First-principles data

Within r2SCAN+rVV10, the reaction La-O + HCl → La-Cl + H-O of one molecule with one La-O bond in a-La₂O₃ (at one 2.82 Å bond picked as typical, with the attacked La bonded to 6 O, and the leaving O to 5 La at angles of 81°, 85°, 93° and 175° to the bond) (remark: this method missed its lab check on reaction energies; a learned potential made the glass; other bonds change too; the search is unsure in glasses with a metal; the molecule falls apart with no barrier; the attacked bond doesn't fully break) is found to have a free energy of reaction (each gas at 1 bar, 25 °C) of -1.25 eV, a free energy of reaction (each gas at 1 bar, 400 °C) of -0.64 eV and a free energy of reaction (each gas at 1 bar, 900 °C) of 0.16 eV.

A germanium dopant on a zinc site in zinc-blende ZnS (total magnetic moment 0 μB for q = +2 and 1 μB for q = +1) was studied in HISS, where its mass-weighted displacement ΔQ between the charge states (+2/+1) equals 2.46 amu^½ Å and its largest displacement of an atom between the charge states (+2/+1) equals 0.17 Å.

Within DD-PBE0, F on O's site in amorphous In-Ga-Zn oxide (In:Ga:Zn = 10:1:1) (at an O site originally bonded to In at 2.09 Å, In at 2.15 Å, In at 2.18 Å) (remark: a learned potential made the glass; not checked against measurements; one site in one model) is found to have a Fermi level, counted upwards from the conduction band minimum, at which the ion takes two electrons and parts into a neutral O vacancy and a distant ion (charge +1) of 0.61 eV.

Within HSE06 on r2SCAN geometries, a Zn atom (bonded to 5 O; 2.79 Å from the defect) at an O vacancy (charge +2; the missing O was bonded to 1 In, 1 Ga and 2 Zn; nearest metals Ga at 2.1 Å, Zn at 2.4 Å, In at 2.6 Å, Zn at 2.8 Å and In at 3.1 Å) in amorphous InGaZnO_x (In/Ga/Zn molar ratio 2/1/2) (remark: such values missed their lab check; a learned potential made the glass; includes a lasting rearrangement of the glass) is found to have a quadrupole coupling C_Q of ⁶⁷Zn of 26.1 MHz.

Within ωB97X-D3(BJ), gaseous SbMe2(NiPr2)⁻ (doublet, anion of: (diisopropylamido)dimethylantimony) (remark: the ion is at best metastable) is found to have a highest Hirshfeld spin population on one methyl ligand of 0.13 and a Hirshfeld spin population on the diisopropylamido ligand of 0.26.

Within r2SCAN+rVV10, Zn_4 on clean GaAs(110) (prior to any reaction with the substrate) (remark: this method missed its lab check; may include a change of the surface itself; the flat form isn't level) is found to have an energy of the heaped or upright form less the flat-lying form of 0.37 eV.

the R3m phase of InGaZnO₄ with lead impurities occupying 6.25% of the indium lattice sites (7.7×10²⁰ per cm³) (crystalline, Ga and Zn in distinct layers, ordered neutral dopants, lattice constants fixed at pristine r2SCAN values, SOC neglected) was studied in LAK on r2SCAN geometries (remark: not checked against measurements), where its calculated band gap of the undoped host equals 1.978 eV.

The band of the O-H stretch of weakly hydrogen-bonded OH bonded to Si (one mode per cell) at the reacting site after the step O-Ru(C5H5)(CO)2* + H2O → O-Ru(OH)(CO)2* + CpH (earlier: RuCpEt(CO)2 binds at O-H and loses Et as C2H6) on alpha-cristobalite SiO₂ (101) surface carrying 4.9 × 10¹⁴ single silanols/cm² (cell area 1.6 nm²) was studied in r2SCAN+rVV10 (remark: such values missed their lab check in r2SCAN+rVV10; the product may have lower forms; rough for a hydrogen-bonded group), where its anharmonic wavenumber (Morse estimate) equals 3517 cm-1.

Within r2SCAN meta-GGA, the PdCu₃ (111) surface (Pm3̄m) (L1₂ structure, 17.0-Å-thick slab relaxed in the 1×1 cell, cleavage between layers separated by 2.12 Å, mixed Cu/Pd outer layers on both sides, the Cu atom lying 2.13 Å below the outermost atom) is found to have an outward displacement from the bulk site of 0.01 Å, a lateral displacement from the bulk site of 0.01 Å, a Bader charge of 0.15 e and a shortest Cu-Cu distance of 2.55 Å.

An In atom (with a share of the trapped electrons; neighbours O at 2.09, 2.15, 2.16 and 2.27 Å; nearest metal In at 2.87 Å; 1.8 Å from the defect) at an O vacancy (charge 0; the missing O was bonded to 3 In and 1 Ga; nearest metals In at 1.8 Å, In at 2.0 Å, Ga at 2.1 Å, In at 2.7 Å and Ga at 3.7 Å) in amorphous In-Ga oxide (In:Ga = 3:1) was studied in LAK on r2SCAN geometries (remark: such values missed their lab check, which had only other elements; a learned potential made the glass; it may ionize in a larger cell), where its quadrupole coupling C_Q of ¹¹⁵In equals 162 MHz and its field-gradient asymmetry η equals 0.85.

Within optB88-vdW//rev-vdW-DF2, the reaction Ru(acac)2(CO)2* + O* → Ru(acac)2(CO)* + CO2* on Ru(10-15) (acac: acetylacetonate) (remark: this method puts whole depositions too far uphill) is found to have a reaction energy (each species adsorbed separately) of -1.19 eV.

Within GGA-PBEsol, diffusion of the pair of substitutional S and a vacancy on Si sites along the coincidence interface of C54 TiSi2(001) with Si-terminated 3C-SiC(111) (matched at 3:7 surface cells, rotated by 10.7°, SiC strained by 1.6% and 1%, with a the shortest axis and c the longest) (remark: the same calculation in r2SCAN missed its lab check; an idealized interface) is found to have a segregation energy from the same defect in bulk TiSi2 (negative if bound) of -2.35 eV.

Within harmonic transition-state theory on optB88-vdW//rev-vdW-DF2, the reaction CNH* → NH* + C* on Al/Cu-terminated η2-CuAl(001) (axes b < c < a) (remark: the same calculation in rev-vdW-DF2 missed its lab check on barriers; the surface itself rearranges) is found to have a log10 of the forward rate constant in s⁻¹ (200 °C) of 2.1, a log10 of the forward rate constant in s⁻¹ (300 °C) of 4.0, a log10 of the forward rate constant in s⁻¹ (400 °C) of 5.4 and a log10 of the backward rate constant in s⁻¹ (300 °C, per site at unit coverages) of -0.1.

A surface Al atom (bonded to 5 O; 2.4 Å below the adsorbate-free surface's top heavy atom) beside reacted BCl3 (split into BCl2 (on Al and O) and Cl (on Al)) on bare, unpassivated amorphous Al₂O₃ (adsorption density 0.90 nm⁻²) was studied in r2SCAN ΔSCF on r2SCAN+rVV10 geometries (remark: its lab check passed, but had no case like this; one small patch, and a learned potential made the glass; its calibration, in a metal, may not carry over; other products may be lower), where its core-level Al 2p3/2 binding energy (from the vacuum level of the adsorbate-free surface, calibrated to one measured line) equals 80.07 eV.

Within harmonic transition-state theory on RPBE//rev-vdW-DF2, the reaction CN* → C* + N* on Sc/Si-terminated ScSi(010) (axes c < a < b) (remark: a lower minimum than the products' lies just after the saddle) is found to have a log10 of the backward rate constant in s⁻¹ (300 °C, per site at unit coverages) of 5.7.

An O atom (bonded to 1 Ga and 3 Zn; 3.33 Å from the defect) at interstitial H (charge +1; as a hydroxyl; nearest metals Zn at 2.5 Å, Ga at 2.5 Å, Ga at 2.5 Å, Ga at 2.6 Å and Zn at 2.8 Å) in a-Ga-Zn-O (cation ratio Ga:Zn = 1:1) was studied in LAK on r2SCAN geometries (remark: such values missed their lab check; a learned potential made the glass; includes a lasting rearrangement of the glass), where its quadrupole coupling C_Q of ¹⁷O equals -3.12 MHz.